otherwise hydrogen-covered silicon (110) surface, reaction Si3H8(g) → SiH(SiH3)2* + H* (dissociative adsorption) at two bonded surface atoms (bare Si and bare Si), 1.25 nm² cell
functional: transition-state theory on HSE06-D3(BJ)//r²SCAN+rVV10 with a ωB97M-V cluster correction
remark: r2SCAN+rVV10 missed its lab check on barriers
log10 of the rate constant of crossing the barrier in s⁻¹ (from the adsorbed state, 800 °C): 10.4
log10 of the rate constant of crossing the barrier in s⁻¹ (from the adsorbed state, 1000 °C): 10.7

hydroxylated α-cristobalite SiO2(101) with 4.9 single silanols per nm², reaction O-AlEt2* + NH3 → O-AlEt(NH2)* + C2H6 (co-reactant's ligand exchange; following O-H* + AlEt3 → O-AlEt2* + C2H6; the grafted Al is bonded to one O and one OH of the surface), 1.63 nm² cell
functional: transition-state theory on rev-vdW-DF2//r²SCAN+rVV10
remark: r2SCAN+rVV10 missed its lab check on barriers
log10 of the rate constant of crossing the barrier in s⁻¹ (from the adsorbed state, 400 °C): 7.6

clean Ge(001)-(2×1), reaction BH3(g) → BH2* + H* (dissociative adsorption; BH2 goes to the Ge atom and H to the Si atom) at the two atoms of one dimer (bare Ge and bare Si), 2.56 nm² cell
functional: transition-state theory on RPBE//r²SCAN+rVV10
remark: r2SCAN+rVV10 missed its lab check on barriers
log10 of the rate constant of crossing the barrier in s⁻¹ (from the adsorbed state, 300 °C): 12.1